DFT (r2SCAN) gives tetragonal RhCu$_{2}$Zn (I$\bar{4}$m2, tetragonal) a reflectance at a wavelength of 450 nm of 54 %, a reflectance at a wavelength of 550 nm of 55 %, a reflectance at a wavelength of 633 nm of 57 % and a reflectance at a wavelength of 650 nm of 58 %.
DFT (r2SCAN) predicts that H-LiTa$_{3}$O$_{8}$ (Pmma, orthorhombic) has an electron effective mass of 0.92 m_0.